Calculated properties

| Crystal | Symmetry | Case | Theory | Remark | Result |
|---|---|---|---|---|---|
| Nb₂MoVS₈ | Imm2, No. 44 | S-site P (site 1 of 4), 1 in every 16 substituted | r²SCAN+D3(BJ)-ATM | - | DOS within ~0.4 eV of E_F 0.585 states/eV per atom |
| Sc3C2Sb | P63/mmc | neutral Sb-on-Sc antisite (3-fold site), 36-atom cell | r²SCAN+SOC | - | DOS within ~0.4 eV of E_F 0.379 states/eV per atom |
| Sc₂CoRuC₄ | P4̄m2, No. 115 | - | PBEsol | - | DOS within ~0.4 eV of E_F 0.484 states/eV per atom; enthalpy of mixing ΔH_mix from the P4/nmm end members ScRuC₂ and ScCoC₂ -8.638 meV per atom |
| TiIrAl5 | P4/mmm | - | r2SCAN | - | DOS within ~0.4 eV of E_F 0.392 states/eV per atom |
| HfPtPd₂ | Cmcm, No. 63 | neutral Hf-site vacancy, periodic cell with 32 atoms | HSE06 | doubtful: the average over energy may be far from the value at the Fermi level itself, and can even change the other way | DOS within ~0.4 eV of E_F 0.249 states/eV per atom |
| orthorhombic platinum silicide | - | Si-site Na, 1 in every 16 substituted | SOGGA | - | DOS within ~0.4 eV of E_F 0.231 states/eV per atom |
| ZrNbCN | P3m1 | Hf substituting for Zr (site 3 of 3), 16.7% Hf | rev-vdW-DF2 | - | DOS within ~0.4 eV of E_F 0.284 states/eV per atom |
| Mg4Bi3 | I-43d | - | BEEF-vdW | - | DOS within ~0.4 eV of E_F 0.520 states/eV per atom |
| Sr2CuO3 | Immm | Cd substituting for Sr, 1 in 10 | HSE06 | - | DOS within ~0.4 eV of E_F 0.097 states/eV per atom |
| Hf₂Zr₂SeS₃Te₄ | Cm, No. 8 | - | r²SCAN+D3(BJ) | - | DOS within ~0.4 eV of E_F 0.277 states/eV per atom; enthalpy of mixing ΔH_mix from the P3̄m1 end members HfZrSe₂Te₂ and HfZrS₂Te₂ -0.053 meV per atom |
| La₂Pd₃AuSb₄ | P4̄m2, No. 115 | neutral Sb-site vacancy (site 2 of 3), periodic cell with 30 atoms | HSE06 | - | DOS within ~0.4 eV of E_F 0.308 states/eV per atom |
| Hf6C5 | R-3m | neutral Hf interstitial, 33-atom cell | HSE06 | - | DOS within ~0.4 eV of E_F 0.347 states/eV per atom |
| Ag₅ZnIn | P4/mmm, No. 123 | neutral Zn-site vacancy, periodic cell with 28 atoms | HSE06 | - | DOS within ~0.4 eV of E_F 0.287 states/eV per atom |
| Mg5PbNb2Ir8 | Fmm2 | close pair | PBEsol | doubtful: the average over energy may be far from the value at the Fermi level itself, and can even change the other way | DOS within ~0.4 eV of E_F 0.383 states/eV per atom |
| PtAl4Si | P4/mmm | neutral Pt-on-Al antisite, 24-atom cell | PBEsol | - | DOS within ~0.4 eV of E_F 0.312 states/eV per atom |
| Nb₃Mo₄ | R3m, No. 160 | neutral Nb-site vacancy (site 2 of 3), periodic cell with 28 atoms | HSE06 | - | DOS within ~0.4 eV of E_F 0.570 states/eV per atom |
| Ta₃W₂ | I4/mmm, No. 139 | W-site Mo, 1 in every 10 substituted | HSE12s | - | DOS within ~0.4 eV of E_F 0.796 states/eV per atom |
| Pt2Al3 | P-3m1 | Bi substituting for Pt, 1 in 12 | PBEsol | - | DOS within ~0.4 eV of E_F 0.245 states/eV per atom |
| Pd₁₃In₃ | Amm2, No. 38 | In-site Ga (next to 1 In and 11 Pd), 1 in every 6 substituted | BEEF-vdW | - | DOS within ~0.4 eV of E_F 0.812 states/eV per atom |
| Ni₂CuS₆ | C2/m, No. 12 | - | LDA | - | DOS within ~0.4 eV of E_F 0.536 states/eV per atom |
| Sr₂Mg₄Sn₃Bi | P4̄m2, No. 115 | neutral Sr-site vacancy, periodic cell with 30 atoms | HISS | - | DOS within ~0.4 eV of E_F 0.224 states/eV per atom |
| cobalt distannide | I4/mcm, No. 140 | Co-site Cr, 1 in every 8 substituted | AM05 | - | DOS within ~0.4 eV of E_F 0.615 states/eV per atom; spin polarization ratio near the Fermi energy -1.77 %; net spin magnetisation per cell 2.447 μB; maximum site-projected spin moment 2.582 μB |
| CaMg₄Sn₃ | P4/mmm, No. 123 | Mg-site Cd, 25% Cd doping | WC | - | DOS within ~0.4 eV of E_F 0.315 states/eV per atom |
| Sr₃Au₄Al₂ | C2/m, No. 12 | - | r2SCAN | - | DOS within ~0.4 eV of E_F 0.517 states/eV per atom |
| Nb₅TiC₆ | C2/m, No. 12 | - | PBEsol | - | DOS within ~0.4 eV of E_F 0.346 states/eV per atom; Voigt–Reuss–Hill shear modulus 214.1 GPa; Young's modulus (Voigt–Reuss–Hill average) 522.8 GPa; Poisson's ratio (Voigt–Reuss–Hill average) 0.221; polycrystalline longitudinal sound velocity 8.950 km/s; polycrystalline transverse sound velocity 5.357 km/s |
| K₂NbSnO₆ | Fm3̄m, No. 225 | Sn-site As, 1 in every 4 substituted | HSE06 | - | DOS within ~0.4 eV of E_F 0.325 states/eV per atom |
| LaPtAs | P6₃/mmc, No. 194 | - | HSE06 | - | DOS within ~0.4 eV of E_F 0.233 states/eV per atom |
| chromium gallium carbide MAX phase | P6₃/mmc, No. 194 | Ga-site Hg, 1 in every 8 substituted | PBEsol | - | DOS within ~0.4 eV of E_F 0.889 states/eV per atom; spin polarization ratio near the Fermi energy 0.56 %; net spin magnetisation per cell 0.203 μB; maximum site-projected spin moment 0.341 μB |
| CaY₃Al₈ | R3m, No. 160 | Al-site Ga (site 3 of 4), 1 in every 32 substituted | HSE06 | - | DOS within ~0.4 eV of E_F 0.440 states/eV per atom |
| SrPdTe | P6̄m2, No. 187 | neutral Sr-site vacancy (site 1 of 2), periodic cell with 36 atoms | optB88-vdW | - | DOS within ~0.4 eV of E_F 0.175 states/eV per atom |
| Ta₅V₂C₇ | R3̄m, No. 166 | Ta-site W (site 3 of 3), 20% W doping | GAM | - | DOS within ~0.4 eV of E_F 0.438 states/eV per atom |
| TaNb2C3 | C2/m | Si substituting for C (site 1 of 2), 1 in 18 | r²SCAN+rVV10 | - | DOS within ~0.4 eV of E_F 0.332 states/eV per atom |